Simulation summary

When infinite-layer NdNiO2 is calculated with PBEsol, the magnetic moment is 0.7 μ_B/atom.